DFT results

| Crystal | Symmetry | System | Method | Remark | Result |
|---|---|---|---|---|---|
| zinc-blende AlAs | F-43m | Si on Al's site next to a vacancy of As, in its lowest form at each charge | DFT-HSE06 | it may have changed its form; not checked against measurements | change in formation energy at -2% biaxial strain in the (001) plane in the most favourable orientation (charge 0) -604 meV; change in formation energy at -1% strain under uniaxial stress along [110] in the most favourable orientation (charge 0) -163 meV |
| BN | F-43m | C on N's site next to C on N's site, in its lowest form at each charge | DFT-HSE06 | a charge isn't stable at this strain; not checked against measurements | change in formation energy at -2% biaxial strain in the (001) plane in the most favourable orientation (charge +1, Fermi level at the valence band top) 251 meV; change in formation energy at +2% biaxial strain in the (001) plane in the most favourable orientation (charge +1, Fermi level at the valence band top) -294 meV; change in formation energy at -1% strain under uniaxial stress along [110] in the most favourable orientation (charge +1, Fermi level at the valence band top) 5 meV |